Simulation summary

At the DFT-PBEsol level, BaFeSbO6 (P312) (spins alternating (0001) planes) shows a volume per atom of 14.5 Å³/atom. At the rigid-ion Morse (force field) level, Cu2O2Sr (I4_1/amd, no. 141) (-1% (100) biaxial strain) shows a volume per atom of 13.5 Å³/atom. According to PET-MAD-S 1.6 (machine-learned potential), BaSrAu2S2Cl2 (P4mm) has a heat of formation of -1.51 eV/atom. According to GFN1-xTB (tight binding), Sn3Ge4Si3 (Imm2) has a volume per atom of 26.0 Å³/atom.